- Sr4MgSe5 (I4/mmm, tetragonal): DFT (r2SCAN) electron effective mass 0.42 m_0
- CsInSe (P4/nmm, tetragonal): DFT (r2SCAN) electron effective mass 0.48 m_0